{"compound": "ordered InSb0.5As0.5", "space_group": "P-4m2, no. 115", "method": "r²SCAN+rVV10, harmonic", "RMS displacement of Sb along one axis at 298 K (r2SCAN+rVV10) [Å]": 0.1109}
{"compound": "Zr5Sb3As", "space_group": "P6_3/mcm, no. 193", "method": "r²SCAN+rVV10, harmonic", "RMS displacement of Sb along one axis at 298 K (r2SCAN+rVV10) [Å]": 0.0711}
{"compound": "Al5Sb3Te3", "space_group": "Pmm2, no. 25", "method": "r²SCAN+rVV10, harmonic", "RMS displacement of Sb along one axis at 298 K (r2SCAN+rVV10) [Å]": 0.102}